Compound, Symmetry, Functional, Result
MgAg6Ga5, C2/m, r²SCAN, ρλ along the worst axis 13.8 ×10⁻¹⁶ Ω m²
Na3NiSc2O6, #12, r2SCAN+U, largest magnetic moment from the spin density integrated over an atomic sphere 1.06 μB
ordered Rb0.5K0.5TlI4, #82, r2SCAN+rVV10, K NQCC (absolute value) 0.410 MHz; highest zero-field quadrupole resonance frequency of the K nuclei 0.205 MHz
CsPbI2Br, #140, r2SCAN+rVV10, "electron effective mass for density of states calculations 0.79 m_0; effective density of states at the conduction band edge at room temperature 1.8e+19 cm^-3; energy of the next conduction band above the lowest one 0.00 eV; hole effective mass 0.21 m_0; m*_DOS,h 0.20 m_0; N_V (300 K) 2.2e+18 cm^-3"
BaNi5Ga3, #63, r²SCAN, unscreened free-carrier plasma energy ħω_p 2.84 eV; lowest bare plasma energy over all polarisations 2.32 eV; lowest-energy plasmon 12.29 eV; −Re(ε)/Im(ε) at a wavelength of 633 nm 0.45; total solar absorptance of an opaque surface 38 %; light transmittance τ_v of a 10 nm layer 30 %
V4Co2N, #227, r²SCAN, K_0 240 GPa
SrYCu2, P4/mmm, r²SCAN, ρλ along the worst axis 14.4 ×10⁻¹⁶ Ω m²
Cs2PbBr3Cl, #71, r2SCAN+rVV10, cesium electric field gradient (V_zz) -2.37 ×10²¹ V/m²; asymmetry parameter η of the Cs EFG tensor 0.21; Cs NQCC (absolute value) 0.196 MHz; highest zero-field quadrupole resonance frequency of the Cs nuclei 0.042 MHz; lead electric field gradient (V_zz) 5.62 ×10²¹ V/m²; asymmetry parameter η of the Pb EFG tensor 0.88